## SrFeBi2O6 (R3, no. 146), UUD spin structure
MS-B86bl results
largest atomic spin magnetic moment: 3.987 μ_B
energy difference E − E(ferromagnetic start): 6.170 meV per Fe atom

## Rb (Im-3m)
LDA (VWN) results
DOS within ~0.2 eV of E_F: 0.905 states/eV per atom
avg. Fermi velocity v_F: 7.213 10⁵ m/s

## TaW4V4 (I4/mmm, no. 139)
PBEsol results
B_0: 252 GPa

## PbGe3Te4 (Pm, no. 6)
evGW0@r²SCAN results
remark: doubtful: the cells may differ in a second way, such as a distortion that only some of them made, so their differences needn't come from the stated change
threshold energy for strong absorption (10 per micrometer): 1.168 eV
optical reflectivity at a wavelength of 589 nm: 55.67 %
589 nm refractive index: 5.191
extinction coefficient κ (λ = 589 nm): 2.918
193 nm refractive index: 0.822
extinction coefficient κ (λ = 193 nm): 1.955

## Co4Hf2Si3Ge (Amm2, no. 38)
PET-OMat-S (machine-learned potential) results
average volume per atom: 14 Å3/atom

## vacancy-ordered double perovskite Cs2SnCl6 (Fm-3m)
AM05 results
calculated direct gap E_g,dir: 2.478 eV
measured: band gap = 3.9 eV (vacancy-ordered double perovskite)

## VS (Cmcm, no. 63), constrained to the VSe lattice
PBEsol results
total magnetic moment per atom: 0.0 Bohr magnetons per atom

## LaMnSbO6 (P312, no. 149), pressure: 3 GPa
HSE06 results
largest atomic spin magnetic moment: 2.748 μ_B